Calculated properties

| Formula | Symmetry | System | Method | Remark | Formation energy with Fermi level in mid gap [eV] |
|---|---|---|---|---|---|
| orthorhombic strontium hexafluorozirconate (SrZrF6) | Cmme | Zr_{Sr}, in the growth that favours it most | r²SCAN with HSE06 band edges | further charges may be stable | -2.73 |
| cubic ordered Mg0.25Hg0.75Te | P-43m | Pm_{Hg}, in the growth that favours it most | r²SCAN+rVV10 with HSE06 band edges | - | 1.08 |